Calculated properties

tetragonal Sc2Mg2Ag2AuZn (101) surface in P-4m2, tetragonal, terminated by 2 Ag, with 2 Mg beneath
functional: r2SCAN
work function Φ: 3.53 eV

tetragonal terbium silver silicide (TbAg2Si2) in I4/mmm, tetragonal, (101) facet, terminated by half a plane of Tb, with Ag beneath
functional: r2SCAN
work function Φ: 2.85 eV

MgCu2-type ScNi2 (110) surface, ScNi-terminated, with Ni beneath
functional: r2SCAN
work function Φ: 3.54 eV

rhombohedral Sb8Te9 (0001) surface in R-3m, rhombohedral, Te-terminated, with Sb, Te, Sb, Te, Te, Sb, Te, Sb, Te and Sb beneath
functional: r2SCAN+rVV10
work function Φ: 4.45 eV

FeCoSn4 in I422, (110) surface, ending in half a plane of Sn over Sn and FeCo
functional: r2SCAN
work function Φ: 4.47 eV

cubic Fe3Ir intermetallic in Fm-3m, cubic, (111) facet, Fe-terminated, with Ir beneath
functional: r2SCAN
work function Φ: 4.29 eV

orthorhombic HfZr3Ga2 intermetallic in Fmm2, orthorhombic, (001) facet, terminated by 2 Zr, with Zr beneath
functional: r2SCAN
work function Φ: 3.32 eV

cubic Co2HfAl intermetallic in Fm-3m, cubic, (111) facet, Co-terminated, with Al beneath
functional: r2SCAN
work function Φ: 3.76 eV